Crystal	Symmetry	System	Functional	Remark	Result
LaScO3	C2/m	-	DFT-PBEsol	-	hole mass (harmonic mean over directions) 1.608 m_e
HfSi3O8	P2/m	-	DFT-r2SCAN	-	volume 8.9 Å³ per atom
Sr2SnZrO6	Pmm2	under an applied pressure of 8 GPa	MACE-MPA-0 (machine-learned potential)	doubtful	volume 13.6 Å³ per atom
Cd2SSe	P-4m2	-3% biaxial strain in the (001) plane	Stillinger-Weber (force field)	-	lowest optical phonon at the zone centre (negative if imaginary) 119.8 cm⁻¹
ordered Hf0.5Zr0.5Se2	-	two-dimensional structure, +3% uniaxial strain along the shortest lattice vector, other dimensions fixed	DFT (LDA)	-	lowest optical phonon at the zone centre (negative if imaginary) 50.40 cm⁻¹
MgPbO2	P4mm	-	rev-vdW-DF2	doubtful	lattice constant c 4.393 Å
NbWAl10	P312	(0001) plane strained biaxially by +1.5%	revTPSS	doubtful	density of states within about 0.4 eV of the Fermi level 0.315 states/eV per atom
LaH2F	P6/mmm	-0.8% axial strain in the [11-20] direction	DFT (LDA)	-	volume 16.6 Å³ per atom
ScYN2	C2/m	-	DFT (LDA)	-	mean distance from the Y site to its 6 nearest neighbours 2.354 Å
Al3PAsSb	P3m1	-	DFT-PBEsol	without LO-TO splitting	highest zone-center phonon frequency 425 cm⁻¹
RuRhNiAl	F-43m	-	PET-OMat-S (machine-learned potential)	without LO-TO splitting	highest zone-center phonon frequency 313 cm⁻¹
Ti2WAl5	Pmm2	(001) plane strained biaxially by +2%	PET-OMat-S (machine-learned potential)	-	energy relative to the unstrained cell 6.413 meV/atom; mean in-plane stress, positive in tension 3.238 GPa
TiS2	I-42d	under an applied pressure of 1 GPa	DFT-PBEsol	-	change in volume -5.705 %
ordered Ge0.9Si0.1	R3m	(0001) plane strained biaxially by -2.4%	DFT-PBEsol	-	lattice constant a 3.899 Å; lattice constant c 49.31 Å; density 5.231 g/cm³; mean distance to the nearest neighbour 2.404 Å; shortest distance from Si to its first shell of neighbours 2.389 Å; longest distance from Si to its first shell of neighbours 2.395 Å
Pb2FeTaO6	Pmm2	+2% biaxial strain in the (010) plane	DFT-PBE	not the ground state	net magnetic moment 0.45 μB per atom
BaTi2SnS6	P4/mmm	at 0.5 GPa	DFT-r2SCAN	doubtful	density of states within about 0.2 eV of the Fermi level 0.186 states/eV per atom